rev-vdW-DF2 predicts that the reaction Ir(hfac)(CO)2* → Ir(hfac)(CO)* + CO* on Ir(100) (hfac: hexafluoroacetylacetonate) (remark: the barrier may be too low, as DFT didn't follow the whole path; it probably has a faster way to split) has a d(Ir–C) at the transition state for the bond being cleaved of 2.52 angstrom, a rigid-slab imaginary frequency at the first-order saddle point, given as a positive number of 117 1/cm, a Q_ads^TS (Bader, net) of -0.62 e and a ZPE difference between transition state and initial state of -0.01 eV.